4H-silicon carbide in #186, C_i-N_i associate, 4H polytype, charge +1, Cs symmetry, local vibrational mode: the 2nd highest of 5
functional: PBEsol at r2SCAN's lattice
mode frequency (harmonic): 1359 cm^-1